Simulation summary

Ba3PuSb2O9 (P-3m1) was studied in DFT (r2SCAN), where its density of states at the Fermi energy including spin-orbit interaction equals 0.16 per eV per atom.
Within DFT (r2SCAN), Y3CmV4O16 (#21) is found to have an electron effective mass mn* (density of states) of 0.81 m_0, a conduction-band effective DOS at 300 K of 1.8e+19 per cm³, an energy distance to the next-lowest conduction band with the same spin orientation of 0.37 eV, an exchange splitting between the conduction band minima of the two spin channels of 0.05 eV, a hole effective mass of 14 m_0 and a hole density-of-states effective mass of 11 m_0.
CaF2 (#225) was studied in DFT (r2SCAN), where its B/G ratio equals 2.03, its longitudinal wave velocity equals 6.79 km/s, its vt equals 3.71 km/s, its average sound velocity equals 4.13 km/s, its θD equals 518 K and its minimum lattice contribution to the thermal conductivity equals 1.4 W/m-K. Experiment gives it a longitudinal speed of sound of 6800 m/s, a transverse speed of sound of 3.66 km/s (fluorite, polycrystal) and a Debye temperature of 474 K (from Debye-type fit to thermal expansion).
La2SnP (#63) was studied in r2SCAN+rVV10, where its lanthanum 5d density of states at the Fermi energy per eV per lanthanum atom equals 0.70, its lanthanum 4f density of states at the Fermi energy per eV per lanthanum atom equals 0.042, its tin 5s density of states at the Fermi energy per eV per tin atom equals 0.004, its tin 5p density of states at the Fermi energy per eV per tin atom equals 0.31 and its phosphorus 3p density of states at the Fermi energy per eV per phosphorus atom equals 0.038.
AuTaTe5 (#63) was studied in r2SCAN+rVV10, where its Au 5d orbital occupancy per atom equals 9.5, its centre of gravity of the occupied Au 5d states with respect to the Fermi energy equals -5.35 eV, its Ta 5d orbital occupancy per atom equals 4.0, its centre of gravity of the occupied Ta 5d states with respect to the Fermi energy equals -3.08 eV, its Te 5s orbital occupancy per atom equals 1.9 and its centre of gravity of the occupied Te 5s states with respect to the Fermi energy equals -11.62 eV.
CuCoO2 delafossite was studied in r2SCAN+U, where its Cu 3d orbital occupancy per atom equals 9.6, its copper 3d band centre (filled states only, valence band top at zero) equals -1.78 eV, its Co 3d orbital occupancy per atom equals 7.2, its cobalt 3d band centre (filled states only, valence band top at zero) equals -2.93 eV, its O 2p orbital occupancy per atom equals 5.0 and its oxygen 2p band centre (filled states only, valence band top at zero) equals -4.98 eV.
Ni2ZrGa (#194) was studied in DFT (r2SCAN), where its absolute value of eQV_zz/h at the zirconium nucleus equals 23.3 MHz, its position of the highest-frequency peak in the zirconium NQR spectrum equals 6.99 MHz, its main component Vzz of the EFG tensor at Ga equals 10.9 ×10²¹ V/m², its asymmetry parameter η of the Ga EFG tensor equals 0.00, its absolute value of eQV_zz/h at the gallium nucleus equals 45.0 MHz and its position of the highest-frequency peak in the gallium NQR spectrum equals 22.5 MHz.
Within DFT (r2SCAN), SrRh2Al3 (#63) is found to have an elastic shear modulus of 46.0 GPa, an elastic modulus of 120 GPa, a Poisson's ratio ν of 0.30, a theoretical density of 5.48 g/cc, a bulk modulus −V(∂P/∂V) of 96.8 GPa and a universal elastic anisotropy (AU) of 1.1.
Within r2SCAN+rVV10, ScIBr3 (P-1) is found to have a main component Vzz of the EFG tensor at Sc of -0.25 ×10²¹ V/m², an asymmetry parameter η of the Sc EFG tensor of 0.13, an absolute value of eQV_zz/h at the scandium nucleus of 1.34 MHz, a position of the highest-frequency peak in the scandium NQR spectrum of 0.286 MHz, a main component Vzz of the EFG tensor at I of 144 ×10²¹ V/m² and an asymmetry parameter η of the I EFG tensor of 0.05.
FrAgUSe3 (#63) was studied in r2SCAN+rVV10, where its mean atomic volume equals 31 Å3/atom.
Ba2LaWO6 (P21/c) was studied in r2SCAN+U, where its W 5d orbital occupancy per atom equals 3.2, its tungsten 5d band centre (filled states only, valence band top at zero) equals -5.17 eV, its O 2p orbital occupancy per atom equals 5.0 and its oxygen 2p band centre (filled states only, valence band top at zero) equals -3.96 eV.
K4CuV5O15Cl (P4) was studied in r2SCAN+U, where its saturation magnetisation μ_0M_s equals 0.027 T.